First-principles data

formula & symmetry & system & theory & calculated VBM–CBM gap [eV] \\
\hline
rhombohedral Ba$_{2}$AuCu & R3m & +1.2% [1$\bar{1}$00] uniaxial strain & HSEsol & 0.0 \\